DFT results

Calculations on TiZrSr₂O₆ [Fm3̄m, No. 225] with DFT-r2SCAN yield a volume of 13.0 Å³/atom.